{"compound": "HfZrTi2Si4", "space_group": "#6", "method": "GGA-PBEsol", "average volume per atom [Å^3/atom]": 15.9}
{"compound": "HgZnSSe", "space_group": "#156", "system": "biaxially strained by -0.8% in the (0001) plane", "method": "GGA-PBEsol", "lowest zone-center optical phonon frequency (negative if imaginary) [cm⁻¹]": 16.39}
{"compound": "BaNiFeF7", "space_group": "#5", "method": "PBE+U", "maximum spin magnetic moment on a single atom [μ_B]": 4.410}
{"compound": "potassium hexahydridoplatinate", "space_group": "#225", "method": "AM05", "computed bandgap [eV]": 4.04}